Simulation summary

With LDA, we obtain for Pt4SnSi3S4 (P1) (remark: doubtful: it includes the strain energy of another functional's geometry) a PtSiS–PtSnS mixing energy (Pca21 endmembers as reference) of 35.24 meV per atom.